With Stillinger-Weber (force field), we obtain for ordered Cd0.625Zn0.375Se0.5Te0.5 [No. 160] a lowest Γ-point phonon frequency excluding acoustic modes (imaginary reported as negative) of 20.91 cm^-1.

With MACE-MPA-0+D3(BJ) (machine-learned potential), we obtain for As4Se5 [No. 11] a lowest Γ-point phonon frequency excluding acoustic modes (imaginary reported as negative) of 19.29 cm^-1.

Calculations on CuInSi2O6 [No. 155] with SevenNet-0 (machine-learned potential) yield a Voigt–Reuss–Hill shear modulus of 105.3 GPa, a VRH Young's modulus of 267.7 GPa, a highest phonon frequency at q = 0 for the cell used in the calculation of 817.1 cm^-1, an isotropic Poisson ratio (VRH) of 0.272, a polycrystalline longitudinal elastic wave velocity vl of 7.458 km/s and a transverse wave speed cT in a polycrystalline solid of 4.175 km/s.

Calculations on MgFePt2 [No. 123] (under biaxial strain of -0.5% in the (001) plane) with SevenNet-l3i5 (machine-learned potential) (remark: doubtful: it relaxed to a cell whose proportions differ from the given one's by over 8%; without LO-TO splitting) yield a highest Γ-point phonon frequency of 344 cm^-1.

Calculations on ordered Sr0.75Ca0.25S [No. 65] with DFT-HSE06 yield a computed minimum direct band gap of 3.445 eV.

Calculations on AuTlBr4 [C2/m] with rVV10 yield a lowest Γ-point phonon frequency excluding acoustic modes (imaginary reported as negative) of 34.98 cm^-1.

Calculations on Ti3In2 [No. 166] with WC yield a net spin moment of 0.26 μB/atom.

Calculations on GaGeP [P3m1] (+3% shear strain between [0001] and [11-20]) with DFT-PBEsol yield a computed electronic band gap of 0.60 eV.